Calculated properties

According to an optimally tuned hybrid (PBE-based, with a spin-orbit correction), ordered InSe0.5S0.5 in No. 156 has a theoretical Eg^dir − Eg (optimally tuned hybrid) of 0.92 eV.
According to r2SCAN, Mg7Ag2 in P-3m1 has a volume per atom of 20.2 Å3/atom.
At the the study of a defect (r2SCAN, against HSE06's band edges) level, Se-site P in wurtzite ZnSe in No. 186 shows a defect formation energy at mid-gap under the most favorable growth conditions of 0.40 eV.
At the a calculation of effective masses (r2SCAN on HSE06's structure, without spin-orbit coupling) level, CaAl4O7 in No. 15 shows an energy separation between the CBM and the opposite-spin conduction band edge of 0.00 eV, an energy separation to the next conduction band at the CBM of 2.48 eV, a minimum energy spacing between the highest and second-highest valence bands near the band edge of 0.47 eV, a hole effective mass in the lightest direction of 0.72 m0, a magnitude of the exchange splitting of the valence band edge of 0.00 eV and an energy separation to the next band at the valence band maximum of 0.54 eV.
At the r2SCAN level, Rb24Pb7GeF48 in No. 1 shows a volumetric mass density of 4.61 g cm⁻³, a formation energy with respect to competing phases of 23 meV atom⁻¹ and an atomisation energy per atom of 3.79 eV/atom.
At the r2SCAN level, Zn2SiO5 in No. 44 shows a formation energy from the elements of -1.87 eV/atom.
According to r2SCAN+rVV10, Cu2MgGeTe4 in I-42m has a bulk modulus of 53 GPa.
At the r2SCAN level, Mn2Fe3Al4 in No. 12 (remark: the magnetic order is undecided) shows a maximum on-site magnetic moment of 3.35 Bohr magnetons, a magnetization of 0.92 T, a magnitude of the spin polarisation of the Fermi-level density of states of 1 % and an energy gain of the FM state over the most stable alternative spin configuration of -40 meV per magnetic atom.
According to r2SCAN, a (0001) slab of Li2B in No. 164 has a specific surface energy of 0.33 J/m2.
At the r2SCAN level, ZrInSn in No. 63 shows a G of 53 GPa and a Young's modulus E of 132 GPa.
According to r2SCAN, Fe2CoAl4 in C2/m has a volumetric mass density of 4.85 g cm⁻³, a formation energy with respect to competing phases of 151 meV atom⁻¹, an atomisation energy per atom of 4.24 eV/atom and a DOS at EF of 0.33 per eV per atom.
At the r2SCAN+rVV10 level, a (010) slab of BaSrGdBiO6 in No. 4 shows a specific surface energy of 1.33 J/m2.